Calculated properties

- zinc-blende gallium monoarsenide, C_Ga center, neutral, 1 unpaired electron, 1e20 defects/cm³: r²SCAN + T-matrix and Boltzmann transport (remark: this method missed its lab check; leaves out scattering by the defect's spin or reorientation; the change in the bonds probably reaches beyond the atoms calculated) average phonon-defect scattering rate at 0.5 THz due to the mass difference only 0.0073 ns⁻¹, average phonon-defect scattering rate at 1 THz due to the mass difference only 0.13 ns⁻¹, average phonon-defect scattering rate at 1.5 THz due to the mass difference only 0.79 ns⁻¹, average phonon-defect scattering rate at 2 THz due to the mass difference only 4.4 ns⁻¹, average phonon-defect scattering rate at 3 THz due to the mass difference only 35 ns⁻¹, average phonon-defect scattering rate at 4 THz due to the mass difference only 10 ns⁻¹
- CH3NH2* dissociation to CH3* + NH2* on Si-terminated WSi2(112) (tetragonal phase): harmonic transition-state theory on optB88-vdW//rev-vdW-DF2 (remark: the same calculation in rev-vdW-DF2 missed its lab check on barriers) 200 °C forward rate constant, log10(k/s⁻¹) -2.3, 300 °C forward rate constant, log10(k/s⁻¹) 0.4, 400 °C forward rate constant, log10(k/s⁻¹) 2.2, log10 of the site-normalized backward rate constant in s⁻¹ at unit coverages, 300 °C -13.3, log10 of the probability of reaction per surface impingement from the gas at 300 °C -5.9
- reaction of adsorbed Al(CH3)2 with adsorbed MoO2Br2 to form adsorbed Al(CH3)2Br and MoO2Br on Mo(110): r²SCAN+rVV10//rev-vdW-DF2 (remark: the same calculation in rev-vdW-DF2 missed its lab check; only an estimate, as no saddle converged; a reactant or product has no intact minimum) E_a relative to separately adsorbed reactants 0.36 eV
- P21/c HfO2 with 18.8% of the cations replaced by Cr, charge-balanced by O vacancies at 4.69% site concentration, stress-free, one quasi-random Hf26Cr6O61 cell: r²SCAN+rVV10 effective coordination of Cr atoms 5.0, mean bond length around Cr 1.976 Å, effective coordination of Hf atoms 6.5, mean bond length around Hf 2.112 Å, effective coordination of O atoms 3.3, mean bond length around O 2.087 Å
- bare α-Al2O3 (0001) substrate, N atom (bonded to H, N and C; donating an H bond to O) of intact adsorbed benzotriazole, coverage 0.73 per nm²: HSE06 ΔSCF on r²SCAN+rVV10 geometries (remark: not checked against measurements) core-level N 1s binding-energy shift (relative to N bonded to H, C and N in gaseous benzotriazole) -1.03 eV
- a (110) superlattice of perovskite SrTiO3 and CaTiO3, 1 and 1 cation planes in turn, stress-free: PBEsol (remark: not checked against measurements) energy measured from the phase-separated perovskites 0.5 SrTiO3 + 0.5 CaTiO3 35.3 meV per formula unit
- Ru(0001)-(2×2) with 0.25 ML of O in hcp sites, surface Ru atom (bonded to 9 Ru, and to C of the adsorbate; 1.2 Å below the adsorbate-free surface's top heavy atom) beside reacted HfCp2Me2 (split into C11H13Hf (on O) and CH3 (on Ru)), coverage 0.99 per nm²: RPBE ΔSCF on r²SCAN+rVV10 geometries (remark: its lab check passed, but had no case like this; other products may be lower) Ru 3d5/2 core-electron binding energy (CEBE) from E_F on a scale anchored to one measured line 279.67 eV, E_B(Ru 3d5/2) − E_B(substrate Ru 3d5/2) -0.32 eV
- Cl⁺ fragment ion production via e⁻ + CH2Cl → CH2 + Cl⁺ + 2e⁻ in the gas phase: B2GP-PLYP-D3(BJ)//ωB97X-D3(BJ) (remark: not checked against measurements) thermodynamic threshold energy at 0 K 16.87 eV
- clean (110) surface of tungsten, P atom (in HP; bonded to H, and to 4 W of the surface) of reacted PH3 (split into HP (on W) and 2 × H (on W)), coverage 0.88 per nm²: r²SCAN ΔSCF on r²SCAN+rVV10 geometries (remark: its lab check passed, but had no case like this; other products may be lower) P 2p3/2 core-electron binding energy (CEBE) from E_F on a scale anchored to one measured line 129.20 eV
- R-stacked bilayer of trigonal prismatic WS2 with the top-layer anions directly above the bottom-layer metal atoms, under a vertical pressure of 1 GPa, sites lettered from the bottom, anions in capitals: optB86b-vdW (remark: not checked against measurements) ΔV (top vacuum − bottom vacuum) -73.0 mV, wavenumber of the rigid-layer shear mode 20.2 1/cm, layer-breathing mode (LBM) frequency for rigid layers 34.7 1/cm, splitting between the two highest valence bands at K 83 meV, ΔV (electrostatic potential averaged over atomic sites, top layer − bottom layer) -71.8 mV
- a regular B-N bond near the interface of h-BN on monolayer WSe2, 1.9 Å into the h-BN from interface 1, total charge 0, reaction: among the atoms of B-N + H2, a step that breaks H-H and forms B-H and N-H: HSE06+D3(BJ) (remark: one path at one site in one model; a more direct path may be much lower; may include a change elsewhere in the stack; not checked against measurements) barrier for the forward reaction 1.81 eV, back-reaction barrier, E_b,rev 0.51 eV
- wurtzite ZnO (P63mc), vacancy of O, charge +1, spin 1/2, about C3v symmetry, nucleus: O with 4 Zn at 1.92 to 2.01 Å, 3.25 Å from the atom with the most spin, mean of 9 alike: HSE06 (remark: this charge is never the stable one) net p-electron spin within the atom's projector augmented-wave sphere 0.018 electrons
- amorphous Si3N4, surface groups: 4.3 NH2/nm² + 4.3 NH/nm², reaction [C2H3O2]* + HfCp2Me2 → Me* + [C2H3O2]Hf(C5H5)2Me (HfCp2Me2 = bis(cyclopentadienyl)dimethylhafnium) at a full inhibitor layer of acetic acid (bound by AcOH + NH2* → C2H3O2* + NH3; 4.3 per nm²), 1.16 nm² cell, gas at 10 Pa: transition-state theory on rev-vdW-DF2//r²SCAN+rVV10 (remark: not checked against measurements; from a constrained structure, not a true saddle; its edge-sharing tetrahedra may be unusually reactive; one patch of a glass that a learned potential made; other bonds change too; the slab has a lower form; the true top may be higher; with estimated vibrations) log10 of the rate constant from the adsorbed state in s⁻¹ at 250 °C -13.0
- bare Al(111), C atom (in C2H5Zn; bonded to 3 H and C) of reacted ZnEt2 (split into C2H5Zn (on Al) and C2H5 (on Al)), coverage 0.91 per nm²: RPBE ΔSCF on r²SCAN+rVV10 geometries (remark: its lab check passed, but had no case like this; other products may be lower; a charge-transfer final state, so the main line may lie higher) C 1s core-electron binding energy (CEBE) from E_F on a scale anchored to one measured line 284.61 eV
- the reaction cyclo[CH(O)CHCHCHCHCH]* + O* → cyclo[CCHCH(O)CHCHCH]* + OH* on Ir(111): harmonic transition-state theory on rev-vdW-DF2 (remark: this method missed its lab check on barriers) log10 of the forward rate constant in site⁻¹ s⁻¹ at 200 °C and unit coverages -3.5, log10 of the forward rate constant in site⁻¹ s⁻¹ at 300 °C and unit coverages -0.5, log10 of the forward rate constant in site⁻¹ s⁻¹ at 400 °C and unit coverages 1.6, log10 of the site-normalized backward rate constant in s⁻¹ at unit coverages, 300 °C 5.6
- gaseous YCl3(OH2)⁺, doublet, cation of: aquatrichloroyttrium: ωB97X-D3(BJ) zero-point energy E_ZP 0.759 eV, harmonic wavenumber of the lowest-frequency vibration 16 1/cm, maximum harmonic wavenumber ν̃_max 3836 1/cm